Simulation summary

Formula, Case, Method, Remark, Result
a-InGaZnO (In:Ga:Zn = 1:2:1), "Zn atom (neighbours O at 1.94, 1.96 and 2.24 Å; H at 1.59 Å; nearest metal Ga at 2.91 Å; 1.59 Å from the defect) at interstitial H (charge -1; as H on metal; nearest metals Zn at 1.6 Å, Ga at 1.8 Å, In at 3.1 Å, Ga at 3.2 Å and Ga at 3.2 Å)", LAK on r²SCAN geometries, such values missed their lab check; a learned potential made the glass; usually not the lowest form at this charge, quadrupole coupling C_Q of ⁶⁷Zn 36.8 MHz; field-gradient asymmetry η 0.28
amorphous InGaZnO4, "Zn atom (bonded to 5 O; 3.82 Å from the defect) at interstitial H (charge -1; as H on metal; nearest metals In at 1.9 Å, In at 1.9 Å, Ga at 2.8 Å, Ga at 2.8 Å and Zn at 3.2 Å)", LAK on r²SCAN geometries, such values missed their lab check; a learned potential made the glass; usually not the lowest form at this charge; includes a lasting rearrangement of the glass, quadrupole coupling C_Q of ⁶⁷Zn 19.0 MHz